Mg7SiN6 (Ibam)
functional: diffusion Monte Carlo on cohesion (with LDA's fixed nodes, against r2SCAN)
correction by diffusion Monte Carlo to the cohesive energy: -0.05 eV per atom

Ca2Al2O5 (Ima2)
functional: diffusion Monte Carlo on cohesion (with LDA's fixed nodes, against r2SCAN)
correction by diffusion Monte Carlo to the cohesive energy: -0.11 eV per atom